TASK on r²SCAN geometries run on crystalline InGaZnO4 (R3m) at a substitutional Ta doping level of 1.4×10²¹/cm³ (In-site fraction 11.1%), layered Ga/Zn ordering, periodically repeated neutral impurities, r2SCAN lattice of the pure host crystal, spin-orbit coupling not included (remark: not checked against measurements; its carriers are neither clearly free nor bound) finished: mean energy of the lowest Ta d level in the conduction band (above the valence band edge) = 4.18 eV, bottom of the lowest Ta d level in the conduction band (above the valence band edge) = 3.74 eV, top of the lowest Ta d level in the conduction band (above the valence band edge) = 4.32 eV, filling of the lowest Ta d level in the conduction band = 17 %, share on Ta of the lowest Ta d level in the conduction band = 59 %
TASK on r²SCAN geometries run on tetragonal SnO2 (P42/mnm) with 6.25% of the Sn atoms replaced by Ta (1.7×10²¹ cm⁻³), neutral dopants in a periodic supercell, undoped r2SCAN lattice parameters, without SOC (remark: not checked against measurements; dopant states pin the Fermi level, so the carrier count is an estimate) finished: mean energy of the lowest Ta d level in the conduction band (above the valence band edge) = 4.15 eV, bottom of the lowest Ta d level in the conduction band (above the valence band edge) = 3.88 eV, top of the lowest Ta d level in the conduction band (above the valence band edge) = 4.22 eV, filling of the lowest Ta d level in the conduction band = 10 %, share on Ta of the lowest Ta d level in the conduction band = 60 %
TASK on r²SCAN geometries run on InGaZnO4 (R3m) with Ta on 6.25% of the Ga sites (7.7×10²⁰ cm⁻³), crystal with Ga and Zn in separate layers, periodic array of neutral dopants, at the undoped r2SCAN lattice, no spin-orbit coupling (remark: not checked against measurements) finished: mean energy of the lowest Ta d level in the conduction band (above the valence band edge) = 4.23 eV, bottom of the lowest Ta d level in the conduction band (above the valence band edge) = 4.14 eV, top of the lowest Ta d level in the conduction band (above the valence band edge) = 4.28 eV, filling of the lowest Ta d level in the conduction band = 0.0 %, share on Ta of the lowest Ta d level in the conduction band = 58 %
LAK on r²SCAN geometries run on P42/mnm SnO2 containing 8.6×10²⁰ Ta atoms/cm³ in place of 3.12% of the Sn atoms, neutral dopants in a periodic supercell, undoped r2SCAN lattice parameters, without SOC (remark: not checked against measurements) finished: mean energy of the lowest Ta d level in the conduction band (above the valence band edge) = 3.58 eV, bottom of the lowest Ta d level in the conduction band (above the valence band edge) = 3.51 eV, top of the lowest Ta d level in the conduction band (above the valence band edge) = 3.65 eV, filling of the lowest Ta d level in the conduction band = 0.0 %, share on Ta of the lowest Ta d level in the conduction band = 64 %